Calculated properties

HISS run on In-deficient site (V_In) with added H close to the a-Al2O3/a-In3GaZn2O8 interface, 2.3 Å from interface 1 on the amorphous In3GaZn2O8 side (remark: one site in one model; includes a wider rearrangement of the stack; not checked against measurements) finished: binding energy with respect to atomic H (positive = exothermic binding), q = -1 → -1 = 3.81 eV